{"formula": "OH-terminated α-cristobalite SiO2(101), 4.9 single SiOH/nm²", "case": "reaction O-Hf(C5H5)(NMe2)2* + O3 → O-Hf(NMe2)2(C5H5O3)* (oxidant's insertion; following O-H* + HfCp(NMe2)3 → O-Hf(C5H5)(NMe2)2* + HNMe2; the grafted Hf is bonded to one O of the surface), 1.63 nm² cell", "xc": "transition-state theory on r²SCAN+rVV10", "remark": "not checked against measurements; a lower path may exist; a spin crossing wasn't calculated; one determinant describes ozone poorly", "log₁₀ of the rate of crossing the barrier from the gas, per free site, in s⁻¹, at p = 1 Torr and T = 100 °C": 3.0, "log₁₀ of the rate of crossing the barrier from the gas, per free site, in s⁻¹, at p = 1 Torr and T = 200 °C": 2.5, "log₁₀ of the rate of crossing the barrier from the gas, per free site, in s⁻¹, at p = 1 Torr and T = 300 °C": 2.3, "log₁₀ of the rate of crossing the barrier from the gas, per free site, in s⁻¹, at p = 1 Torr and T = 400 °C": 2.1}
{"formula": "hydrogen-passivated germanium (111) surface", "case": "reaction Si2H6(g) + H* → SiH3* + SiH4(g) (exchange with a surface group; the molecule's Si atom gives one of its own H atoms to the leaving group, and takes the surface's) at a surface Ge atom, 1.25 nm² cell", "xc": "transition-state theory on ωB97M-V//r²SCAN+rVV10 with a CCSD(T) cluster correction", "remark": "not checked against measurements; a higher saddle may lie on the way", "log₁₀ of the rate of crossing the barrier from the gas, per free site, in s⁻¹, at p = 1 Torr and T = 300 °C": -11.1, "log₁₀ of the rate of crossing the barrier from the gas, per free site, in s⁻¹, at p = 1 Torr and T = 400 °C": -9.0, "log₁₀ of the rate of crossing the barrier from the gas, per free site, in s⁻¹, at p = 1 Torr and T = 500 °C": -7.5, "log10 k_ads→TS (k in s⁻¹) at 300 °C": -3.5, "log10 k_ads→TS (k in s⁻¹) at 400 °C": -1.2, "log10 k_ads→TS (k in s⁻¹) at 500 °C": 0.5}
{"formula": "4H-SiC(0001), with one H on each top Si atom", "case": "etch step (*C)3SiH + CH3(g) → (*C)3Si• + CH4(g) (CH3• taking H), 0.98 nm² cell", "xc": "transition-state theory on HSE06-D3(BJ)//r²SCAN+rVV10 with a CCSD(T) cluster correction", "remark": "this method missed its lab check on barriers; on the hexagonally stacked one of this polytype's two terraces; semilocal DFT tends to lower or remove radicals' barriers", "base-10 logarithm of the reaction rate in s⁻¹ per unoccupied site, starting from the gaseous reactant at 1 Torr and 25 °C": 0.5, "base-10 logarithm of the reaction rate in s⁻¹ per unoccupied site, starting from the gaseous reactant at 1 Torr and 250 °C": 2.2, "base-10 logarithm of the reaction rate in s⁻¹ per unoccupied site, starting from the gaseous reactant at 1 Torr and 600 °C": 3.3}
{"formula": "silicon (100)-(2×1) surface, dimer dangling bonds each saturated by one H", "case": "reaction Si-H* + MoCl5 → Si-MoCl4* + HCl (ligand exchange on a hydrogen-ended surface), 1.18 nm² cell", "xc": "transition-state theory on HSE06-D3(BJ)//r²SCAN+rVV10", "remark": "not checked against measurements", "log₁₀ of the rate of crossing the barrier from the gas, per free site, in s⁻¹, at p = 1 Torr and T = 100 °C": 4.5, "log₁₀ of the rate of crossing the barrier from the gas, per free site, in s⁻¹, at p = 1 Torr and T = 200 °C": 3.6, "log₁₀ of the rate of crossing the barrier from the gas, per free site, in s⁻¹, at p = 1 Torr and T = 300 °C": 3.0, "log₁₀ of the rate of crossing the barrier from the gas, per free site, in s⁻¹, at p = 1 Torr and T = 400 °C": 2.7, "log10 k_ads→TS (k in s⁻¹) at 100 °C": 4.9, "log10 k_ads→TS (k in s⁻¹) at 200 °C": 6.6}
{"formula": "β-ZrF4 (-111) surface", "case": "ligand transfer F* + BCl3 → Cl* + BFCl2, which hands Cl to a top Zr atom (originally bonded to 6 F), 1.80 nm² cell", "xc": "transition-state theory on RPBE//r²SCAN+rVV10", "remark": "r2SCAN+rVV10 missed its lab check on barriers", "log10 of the rate per vacant site in s⁻¹ for barrier crossing from the gas phase, 1 Torr and 150 °C": -8.6, "log10 of the rate per vacant site in s⁻¹ for barrier crossing from the gas phase, 1 Torr and 250 °C": -6.7, "log10 of the rate per vacant site in s⁻¹ for barrier crossing from the gas phase, 1 Torr and 350 °C": -5.4}
{"formula": "a-InGaZnO4 surface, OH coverage 6.9 nm⁻²", "case": "reaction O-ZnEt* + H2O → O-Zn(OH)* + C2H6 (co-reactant's ligand exchange; following O-H* + ZnEt2 → O-ZnEt* + C2H6; the grafted Zn is bonded to two O of the surface), 1.16 nm² cell", "xc": "transition-state theory on ωB97M-V//r²SCAN+rVV10", "remark": "r2SCAN+rVV10 missed its lab check on barriers; one patch of a glass that a learned potential made; the barrier may be largely the molecule's release from another site", "log₁₀ of the rate of crossing the barrier from the gas, per free site, in s⁻¹, at p = 1 Torr and T = 200 °C": -4.4, "log₁₀ of the rate of crossing the barrier from the gas, per free site, in s⁻¹, at p = 1 Torr and T = 300 °C": -3.6, "log₁₀ of the rate of crossing the barrier from the gas, per free site, in s⁻¹, at p = 1 Torr and T = 400 °C": -3.0, "log10 k_ads→TS (k in s⁻¹) at 100 °C": -5.7, "log10 k_ads→TS (k in s⁻¹) at 200 °C": -2.0, "log10 k_ads→TS (k in s⁻¹) at 300 °C": 0.4}
{"formula": "stepped silicon (001)-(2×1) surface, rebonded SB edge structure, all other surface sites capped by H", "case": "reaction SiH4(g) → SiH3* + H* (dissociative adsorption) at two neighbouring rebonded atoms at a step's foot (bare Ge and bare Ge), 4.73 nm² cell", "xc": "transition-state theory on RPBE//r²SCAN+rVV10", "remark": "r2SCAN+rVV10 missed its lab check on barriers", "log₁₀ of the rate of crossing the barrier from the gas, per free site, in s⁻¹, at p = 1 Torr and T = 400 °C": 2.2, "log₁₀ of the rate of crossing the barrier from the gas, per free site, in s⁻¹, at p = 1 Torr and T = 600 °C": 2.5, "log₁₀ of the rate of crossing the barrier from the gas, per free site, in s⁻¹, at p = 1 Torr and T = 800 °C": 2.8, "log₁₀ of the rate of crossing the barrier from the gas, per free site, in s⁻¹, at p = 1 Torr and T = 1000 °C": 2.9}
{"formula": "clean w-ZnO(10-10)", "case": "ligand transfer O* + CF4 → O-CF3* + F*, which hands F to a top Zn atom (originally bonded to 3 O), 1.34 nm² cell", "xc": "transition-state theory on ωB97M-V//r²SCAN+rVV10", "remark": "not checked against measurements", "log10 of the rate per vacant site in s⁻¹ for barrier crossing from the gas phase, 1 Torr and 150 °C": -23.7, "log10 of the rate per vacant site in s⁻¹ for barrier crossing from the gas phase, 1 Torr and 250 °C": -18.7, "log10 of the rate per vacant site in s⁻¹ for barrier crossing from the gas phase, 1 Torr and 350 °C": -15.3, "log10 k_ads→TS (s⁻¹) at 150 °C, adsorbed state as reactant": -17.0, "log10 k_ads→TS (s⁻¹) at 250 °C, adsorbed state as reactant": -11.4, "log10 k_ads→TS (s⁻¹) at 350 °C, adsorbed state as reactant": -7.7}
{"formula": "(0001) face of beta-Si3N4 carrying 6.0 NH2 and 6.0 NH groups per square nanometer", "case": "etch step (*N)2SnF2 + HCl(g) → (*N)SnClF2 + *NH (HCl breaking the Sn-N back bond; once the site has reacted with 1 HF; Sn in place of the reacting Si atom; the site also has a dative bond to *NH2), 1.50 nm² cell", "xc": "transition-state theory on RPBE//r²SCAN+rVV10", "remark": "r2SCAN+rVV10 missed its lab check on barriers; a higher saddle may lie on the way", "base-10 logarithm of the reaction rate in s⁻¹ per unoccupied site, starting from the gaseous reactant at 1 Torr and 250 °C": -26.9, "base-10 logarithm of the reaction rate in s⁻¹ per unoccupied site, starting from the gaseous reactant at 1 Torr and 600 °C": -15.4}
{"formula": "(010)-oriented NiSi with a bare surface (Pnma axes, b shorter than a and c)", "case": "etch step CH3F(g) → CH3 (on 2 Ni) + F (on 1 Si) (CH3F breaking its C-F bond), 1.13 nm² cell", "xc": "transition-state theory on r²SCAN+rVV10", "remark": "not checked against measurements; the surface is metastable, as it has a lower form", "log10 of the rate per vacant site in s⁻¹ for barrier crossing from the gas phase, 1 Torr and 25 °C": -0.6, "log10 of the rate per vacant site in s⁻¹ for barrier crossing from the gas phase, 1 Torr and 250 °C": 0.8, "log10 of the rate per vacant site in s⁻¹ for barrier crossing from the gas phase, 1 Torr and 600 °C": 1.9, "log10 k_ads→TS (s⁻¹) at 25 °C, adsorbed state as reactant": 4.2, "log10 k_ads→TS (s⁻¹) at 250 °C, adsorbed state as reactant": 7.7, "log10 k_ads→TS (s⁻¹) at 600 °C, adsorbed state as reactant": 9.7}
{"formula": "clean Rh(111)", "case": "etch step SF6(g) → 3 F (each on 1 Rh) + SF3 (near the surface, with no covalent bond to it), where the SF3 is held as a cation (SF6 breaking its S-F bond), 0.99 nm² cell", "xc": "transition-state theory on RPBE//r²SCAN+rVV10", "remark": "not checked against measurements; its electronic state is in doubt; r2SCAN+rVV10's magnetism here may be an artefact", "log10 of the rate per vacant site in s⁻¹ for barrier crossing from the gas phase, 1 Torr and 25 °C": -9.4, "log10 of the rate per vacant site in s⁻¹ for barrier crossing from the gas phase, 1 Torr and 250 °C": -3.5, "log10 of the rate per vacant site in s⁻¹ for barrier crossing from the gas phase, 1 Torr and 600 °C": 0.0}
{"formula": "α-AlF3(01-12) with one added AlF3 unit", "case": "ligand transfer F* + SiCl3(CH3) → Cl* + SiFCl2(CH3), which hands Cl to the added Al atom (originally bonded to 5 F), 1.92 nm² cell", "xc": "transition-state theory on RPBE//r²SCAN+rVV10", "remark": "r2SCAN+rVV10 missed its lab check on barriers; a lower path may exist; the barrier may be largely the molecule's release from another site", "log10 of the rate per vacant site in s⁻¹ for barrier crossing from the gas phase, 1 Torr and 150 °C": -17.3, "log10 of the rate per vacant site in s⁻¹ for barrier crossing from the gas phase, 1 Torr and 250 °C": -13.9, "log10 of the rate per vacant site in s⁻¹ for barrier crossing from the gas phase, 1 Torr and 350 °C": -11.6}
{"formula": "clean TiO2(110) (rutile)", "case": "etch step CF3I(g) → CF3 (on 1 O and 1 Ti) + I (on 1 Ti) (CF3I breaking its C-I bond), 1.15 nm² cell", "xc": "transition-state theory on RPBE//r²SCAN+rVV10", "remark": "not checked against measurements; sensitive to the slab's thickness", "log10 of the rate per vacant site in s⁻¹ for barrier crossing from the gas phase, 1 Torr and 25 °C": -39.4, "log10 of the rate per vacant site in s⁻¹ for barrier crossing from the gas phase, 1 Torr and 250 °C": -21.9, "log10 of the rate per vacant site in s⁻¹ for barrier crossing from the gas phase, 1 Torr and 600 °C": -12.3}
{"formula": "H-covered GaN(0001)", "case": "reaction NH3(g) + H* → NH2* + H2(g) (exchange with a surface group; the molecule's H atom bonds to the surface group's H atom, and the rest of the molecule stays on the surface) at a surface Ga atom, H on three top atoms in four, 1.05 nm² cell", "xc": "transition-state theory on HSE06-D3(BJ)//r²SCAN+rVV10", "remark": "not checked against measurements", "log₁₀ of the rate of crossing the barrier from the gas, per free site, in s⁻¹, at p = 1 Torr and T = 700 °C": 4.7, "log₁₀ of the rate of crossing the barrier from the gas, per free site, in s⁻¹, at p = 1 Torr and T = 900 °C": 4.6, "log₁₀ of the rate of crossing the barrier from the gas, per free site, in s⁻¹, at p = 1 Torr and T = 1100 °C": 4.6, "log10 k_ads→TS (k in s⁻¹) at 700 °C": 5.2, "log10 k_ads→TS (k in s⁻¹) at 900 °C": 6.7, "log10 k_ads→TS (k in s⁻¹) at 1100 °C": 7.8}
{"formula": "monoclinic HfO2(-111) ALD starting surface with 2.3 terminal hydroxyls and 2.3 bridging hydroxyls (OH) per nm²", "case": "reaction O-MoCl4* + H2O → O-MoCl3(OH)* + HCl (co-reactant's ligand exchange; following O-H* + MoCl5 → O-MoCl4* + HCl; the grafted Mo is bonded to two O of the surface), 1.31 nm² cell", "xc": "transition-state theory on RPBE//r²SCAN+rVV10", "remark": "r2SCAN+rVV10 missed its lab check on barriers; a higher saddle may lie on the way; the barrier may be largely the molecule's release from another site", "log₁₀ of the rate of crossing the barrier from the gas, per free site, in s⁻¹, at p = 1 Torr and T = 300 °C": -7.1, "log₁₀ of the rate of crossing the barrier from the gas, per free site, in s⁻¹, at p = 1 Torr and T = 400 °C": -5.7, "log10 k_ads→TS (k in s⁻¹) at 100 °C": -11.1, "log10 k_ads→TS (k in s⁻¹) at 200 °C": -6.0, "log10 k_ads→TS (k in s⁻¹) at 300 °C": -2.6, "log10 k_ads→TS (k in s⁻¹) at 400 °C": -0.3}